crystal	space group	case	functional	remark	surface energy [J m-2]
Ga3Ca2	#43	(331) surface	r2SCAN meta-GGA	-	0.83
Y3N2	#12	(131) surface	r2SCAN+rVV10	-	1.21
PtNi2Si4	#12	(201) surface, NM calculation	r2SCAN meta-GGA	-	1.66
PbTm2Te	#141	(105) surface	r2SCAN+rVV10	-	0.97
Bi3Sr5	#193	(11-21) surface	r2SCAN meta-GGA	perhaps lowered by a distortion	0.58
Au3Zr2	#129	(111) surface	DFT (PBEsol)	-	1.59
Ag24Sb7AsS32	#8	(110) surface	r2SCAN meta-GGA	-	0.19
InPt	#12	(010) surface	r2SCAN meta-GGA	-	1.09